Calculated properties

## cubic In<sub>4</sub>Ge<sub>4</sub>O<sub>13</sub>F(211) in F-43m
r²SCAN+rVV10 results
surface energy: 1.14 J/m^2

## triclinic In<sub>2</sub>HgSe<sub>2</sub>Br<sub>3</sub> in P-1
r²SCAN+rVV10 results
total magnetic moment per atom: 0.00 Bohr magnetons per atom

## monoclinic bismuth scandium sulfide (BiScS<sub>3</sub>) in P2<sub>1</sub>/m, temperature: 300
Boltzmann equation in r²SCAN+rVV10 results
Tr(κ<sub>L</sub>)/3 at room temperature from DFT (r2SCAN) and the Boltzmann transport equation: 2.39 W m-1 K-1
smallest principal value of the lattice thermal conductivity tensor at room temperature from r²SCAN with van der Waals interactions: 1.12 W m-1 K-1
ratio of the largest to the smallest principal lattice thermal conductivity at room temperature in r2SCAN with van der Waals interactions: 3.4
mean relative phonon linewidth at room temperature (dispersion-corrected r2SCAN): 2.7 %
proportion of κ<sub>L</sub> due to wave-like phonon tunnelling at room temperature (Boltzmann equation, r2SCAN): 8.82 %

## trigonal Nb<sub>3</sub>TeBr<sub>4</sub>Cl<sub>3</sub> in P3m1
r²SCAN+rVV10 results
bulk modulus B: 25 GPa

## Sc5TiB8O2 in P2/m
r2SCAN meta-GGA results
volume per atom: 10.0 Å³/atom

## Pb4CuSe4I in P3m1, wavelength: 248
HSE06 hybrid DFT results
index of refraction at λ = 248 nm (HSE06): 1.44
double refraction at 248 nm calculated from HSE06 hybrid-functional bands: 0.019

## wurtsalt ZrZnN<sub>2</sub>, temperature: 300, grain: 20, mass of: N, mass: 4.0
Boltzmann equation in r²SCAN, with N's mass set to 4 results
share of κ<sub>lat</sub> due to interband phonon tunnelling at room temperature (r2SCAN, Boltzmann equation, mass substitution on one element): 1.95 %
4-phonon to total scattering rate ratio τ<sub>4ph</sub>⁻¹/τ<sub>tot</sub>⁻¹ for heat-carrying modes with one element's mass rescaled (phonon BTE, r2SCAN, 300 K): 9.8 %
phonon mean free path at 50% cumulative lattice thermal conductivity at room temperature (BTE, r2SCAN, one element's mass changed): 23.6 nm
r2SCAN phonon thermal conductivity in the a direction at room temperature from Boltzmann transport theory with one element's mass artificially altered: 10.57 W m-1 K-1
κ<sub>l</sub>,b (300 K, BTE, r2SCAN, mass substitution on one element): 10.57 W m-1 K-1
c-axis lattice thermal conductivity at room temperature from the Boltzmann transport equation in r2SCAN with the atomic mass of one element altered: 8.09 W m-1 K-1

## cubic strontium thorium arsenide (SrThAs<sub>2</sub>) in Fd-3m, temperature: 300, grain: 50
Boltzmann equation in PET-MAD, on a structure that the potential relaxed and DFT didn't results
direction-averaged κ<sub>L</sub> for 50 nm grains at room temperature from the phonon BTE with an MLIP: 1.83 W m-1 K-1